According to harmonic transition-state theory on rev-vdW-DF2, the reaction RhCp(CO)2* + O* → Rh(CO)2* + cyclo[CH(O)CHCHCHCH]* on Rh(111) precovered with 10.2 O per nm² (1.57 nm² of surface per periodic cell) (remark: this method missed its lab check on clean surfaces' barriers; the barrier may be far too high, as the path may not begin at the reactant's lowest pose; the layer rearranges into a higher form than its reference, and a lower one may exist; the barrier may be too low, as DFT didn't follow the whole path; only an estimate, as no saddle converged; may be too fast, as any rise to the separated fragments isn't counted) has a log10 of the forward rate constant in s⁻¹ (200 °C, per site at unit coverages) of -19.1, a log10 of the forward rate constant in s⁻¹ (300 °C, per site at unit coverages) of -13.3 and a log10 of the forward rate constant in s⁻¹ (400 °C, per site at unit coverages) of -9.2.

According to B2GP-PLYP-D3(BJ)//ωB97X-D3(BJ), the gas-phase dissociative ionization e⁻ + RuCpH(CO)2 → RuCp(CO)2⁺ + H + 2 e⁻ (remark: not checked against measurements) has a thermochemical threshold energy at 0 K of 10.08 eV.

According to r²SCAN with HSE06 band edges, Sc incorporated on the Ti sublattice in anatase (O2Ti) (under the most favourable growth conditions for the dopant, Δμ_Sc = -8.03 eV and Δμ_Ti = -7.8 eV relative to the elemental phases) (remark: not checked against measurements) has a formation energy with Fermi level at valence band top (charge +3) of -0.20 eV, a formation energy with Fermi level at valence band top (charge +2) of 0.55 eV, a formation energy with Fermi level at valence band top (charge +1) of 1.61 eV, a formation energy with Fermi level at valence band top (charge -1) of 2.69 eV and a formation energy with Fermi level in mid gap of 0.88 eV.

According to HSE06-D3(BJ)//r²SCAN+rVV10, the reaction Ga(THF)* + 3 F* → Ga vacancy + GaF3(THF)(g) at a top Ga atom (originally bonded to 3 F and 2 O) on β-Ga2O3(010) slab with a fluorinated surface holding 11.6 F per nm² (simulation cell with a 1.37 nm² cross-section parallel to the surface) (remark: not checked against measurements; the surface is metastable, as it has a lower form) has a desorption energy of the etch product of 4.70 eV.

According to r²SCAN on r²SCAN+rVV10 geometries, a surface Ir atom (bonded to 9 Ir, and to Cl and Mo of the adsorbate; 0.1 Å above the adsorbate-free surface's top heavy atom) beside intact adsorbed MoO2Cl2 on pristine Ir(111) (adsorption density 0.98 nm⁻²) (remark: partly dissociated, with a bond stretched by over 18%; at best metastable, as a reacted form is lower) has a Bader charge of Ir (ground state) of 0.01 e and a Bader charge of Ir (with the core hole, counting its charge) of -0.14 e.

According to ωB97X-D3(BJ), the transition state of the gas-phase protolysis Rh(acac)(cod) + HCOOH → Rh(HCOO)(cod) + Hacac (singlet path; Hacac: acetylacetone (enol), acac: acetylacetonate, cod: 1,5-cyclooctadiene) has a magnitude of the imaginary frequency of 715 cm-1 and a total Hirshfeld charge on the first reactant's atoms of 0.10 e.

At the rev-vdW-DF2 level, the reaction Al(C2H5)F* → Al(C2H5)* + F* on Al/Rh-terminated RhAl(110) (remark: this method puts whole depositions too far uphill) shows a reaction energy (each species adsorbed separately) of 0.72 eV.

According to DD-PBE0 on HSE06 geometries, a Zr interstitial in m-O2Zr (charge +3, spin 1/2, about C1 symmetry, nucleus: Zr with 7 O at 2.03 to 2.38 Å and 1 Zr at 2.57 Å, part of the defect and with the most spin) (remark: hardly checked against measurements for such a metal; much of the isotropic part may be the PAW potential's error; the isotropic part is numerically unsure by about 3 MHz; the orbital term is left out, and may be large; the isotropic part lacks core polarization) has an isotropic ⁹¹Zr hyperfine coupling a of 44.3 MHz.

According to CCSD(T)//ωB97X-D3(BJ), the gas-phase dissociation AlMe3(NHMe2) → AlMe3 + HNMe2 (remark: not checked against measurements) has a bond dissociation energy at 0 K of 1.23 eV.

At the B2GP-PLYP-D3(BJ)//ωB97X-D3(BJ) level, the electron-attachment-induced cleavage of vapor-phase HOI into neutral OH and the atomic iodine anion (remark: not checked against measurements) shows a thermochemical threshold energy at 0 K of -1.00 eV.

At the HSE06 on r²SCAN geometries level, an In atom (bonded to 5 O; 3.96 Å from the defect) at an O vacancy holding one H (charge -1; as H on metal; the missing O was bonded to 1 In, 1 Ga and 1 Zn; nearest metals In at 1.5 Å, Ga at 1.7 Å, Zn at 1.9 Å, Zn at 3.4 Å and Zn at 3.4 Å) in amorphous InGaZnO4 with a low mass density of 5.24 g cm⁻³ (remark: such values missed their lab check, which had only other elements; a learned potential made the glass; metals trap two of the electrons, and in HSE06 such forms are almost never as stable as charge +1) shows a quadrupole coupling C_Q of ¹¹⁵In of -174 MHz.

According to LAK on r²SCAN geometries, an O atom (bonded to 4 In; 2.90 Å from the defect) at an O vacancy (charge 0; the missing O was bonded to 3 In; nearest metals In at 1.5 Å, In at 1.8 Å, In at 3.0 Å, In at 3.6 Å and In at 3.7 Å) in amorphous In2O3 (remark: such values missed their lab check; a learned potential made the glass) has a quadrupole coupling C_Q of ¹⁷O of 2.70 MHz.